* gas-phase reaction RhI → Rh + I: a collision-limit estimate on r2SCAN-D4//PBE0-D3(BJ) (remark: not checked against measurements; spin-orbit coupling is treated only roughly; a ground state's spin is unsure; the program warned about an electronic state) log10 of the upper-bound first-order rate constant (s⁻¹) in the high-pressure limit at 200 °C -18.2, log10 of the upper-bound first-order rate constant (s⁻¹) in the high-pressure limit at 300 °C -12.5, log10 of the upper-bound first-order rate constant (s⁻¹) in the high-pressure limit at 400 °C -8.5